DFT results

oxygen vacancy (V_O) close to the interface between amorphous La$_2$O$_3$ and amorphous SiO$_2$, 1.2 Å into the amorphous SiO2 from interface 1, total charge 0, reaction: Si-Si + a free H atom → Si• + H-Si, or a bridge of H
functional: LC-ωPBE + transition-state theory with a kT/h prefactor
remark: one path at one site in one model; not checked against measurements
log10 k_−1 (k_−1 in s⁻¹, reverse step, ZPE-corrected) at 125 °C: -0.8
log10 k_−1 (k_−1 in s⁻¹, reverse step, ZPE-corrected) at 400 °C: 5.1

oxygen vacancy near the a-HfO$_2$/a-SiO$_2$ interface (model 2), 5.3 Å into the amorphous SiO2 from interface 1, total charge 0, reaction: Si-Si + a free H atom → Si• + H-Si, or a bridge of H
functional: LC-ωPBE + transition-state theory with a kT/h prefactor
remark: one path at one site in one model; not checked against measurements
log10 k_−1 (k_−1 in s⁻¹, reverse step, ZPE-corrected) at 125 °C: -7.8
log10 k_−1 (k_−1 in s⁻¹, reverse step, ZPE-corrected) at 400 °C: 0.9

vacant O site near the amorphous HfO$_2$/monolayer MoS$_2$ interface, 1.6 Å into the amorphous HfO2 from interface 2, total charge 0, reaction: the O vacancy + H2 → 2 H on its cations
functional: r²SCAN+rVV10 + transition-state theory with a kT/h prefactor
remark: one path at one site in one model; a lower spin state wasn't relaxed; not checked against measurements
log10 k_−1 (k_−1 in s⁻¹, reverse step, ZPE-corrected) at 125 °C: 5.9
log10 k_−1 (k_−1 in s⁻¹, reverse step, ZPE-corrected) at 400 °C: 9.0

near-interface Ga-O bond (regular, non-defective) in the Al$_2$SiO$_5$/GaN(0001) stack, 0.1 Å into the amorphous Al2SiO5 from interface 1, the Ga face, (0001), of GaN against Al2SiO5, total charge 0, reaction: Ga-O + H2 → Ga-H + H-O
functional: HISS + transition-state theory with a kT/h prefactor
remark: one path at one site in one model; the products have a lower arrangement; not checked against measurements
log10 k_−1 (k_−1 in s⁻¹, reverse step, ZPE-corrected) at 125 °C: 8.9
log10 k_−1 (k_−1 in s⁻¹, reverse step, ZPE-corrected) at 400 °C: 10.8

Si dangling bond back-bonded to three Si atoms near the Al$_2$O$_3$/Si(001) interface, 0.5 Å into the Si from interface 2, the lower (001) face of Si against Al2O3, total charge 0, reaction: Si-H + H2O → Si-OH + H2
functional: r²SCAN+rVV10 + transition-state theory with a kT/h prefactor
remark: one path at one site in one model; not checked against measurements
log10 k_−1 (k_−1 in s⁻¹, reverse step, ZPE-corrected) at 125 °C: -14.1
log10 k_−1 (k_−1 in s⁻¹, reverse step, ZPE-corrected) at 400 °C: -2.8

near-interfacial oxygen vacancy in the HfO$_2$/Si(001) system, 1.1 Å into the amorphous HfO2 from interface 1, the upper (001) face of Si against HfO2, total charge 0, reaction: the O vacancy + H2 → 2 H on its cations
functional: HISS + transition-state theory with a kT/h prefactor
remark: one path at one site in one model; the bonds that change differ from those named; an end point may not be fully relaxed; more than one step, with one saddle converged; the path dips below its end; not checked against measurements
log10 k_−1 (k_−1 in s⁻¹, reverse step, ZPE-corrected) at 125 °C: -1.0
log10 k_−1 (k_−1 in s⁻¹, reverse step, ZPE-corrected) at 400 °C: 4.9

oxygen vacancy (V_O) close to the interface between amorphous La$_2$O$_3$ and amorphous HfO$_2$, 0.5 Å into the amorphous HfO2 from interface 1, total charge 0, reaction: the O vacancy + H2 → 2 H on its cations
functional: HISS + transition-state theory with a kT/h prefactor
remark: one path at one site in one model; may include a change elsewhere in the stack; a lower spin state wasn't relaxed; not checked against measurements
log10 k_−1 (k_−1 in s⁻¹, reverse step, ZPE-corrected) at 125 °C: -34.3
log10 k_−1 (k_−1 in s⁻¹, reverse step, ZPE-corrected) at 400 °C: -14.8

oxygen vacancy (V_O) close to the interface between amorphous Hf$_{0.5}$Zr$_{0.5}$O$_2$ and amorphous SiO$_2$, 1.2 Å into the amorphous Hf0.5Zr0.5O2 from interface 1, total charge 0, reaction: the O vacancy + H2 → 2 H on its cations
functional: r²SCAN + transition-state theory with a kT/h prefactor
remark: one path at one site in one model; the H2 is bound to the site; not checked against measurements
log10 k_−1 (k_−1 in s⁻¹, reverse step, ZPE-corrected) at 125 °C: -10.3
log10 k_−1 (k_−1 in s⁻¹, reverse step, ZPE-corrected) at 400 °C: -0.6

near-interface V_O for SiO$_2$ on the polar c-plane faces of 4H-SiC, 5.2 Å into the amorphous SiO2 from interface 1, the Si face, (0001), of 4H-SiC against SiO2, total charge 0, reaction: Si-Si + NH3 → Si-NH2 + H-Si
functional: RPBE + transition-state theory with a kT/h prefactor
remark: one path at one site in one model; an end point may not be fully relaxed; more than one step, with one saddle converged; not checked against measurements
log10 k_−1 (k_−1 in s⁻¹, reverse step, ZPE-corrected) at 125 °C: -14.4
log10 k_−1 (k_−1 in s⁻¹, reverse step, ZPE-corrected) at 400 °C: -3.0